Calculations on In6CdZn2Y3 (C2/m, monoclinic) with LDA (remark: doubtful: it includes the strain energy of another functional's geometry) yield an energy of mixing from YZnIn2 and YCdIn2 in the P4/mmm structure of 3.242 meV/atom.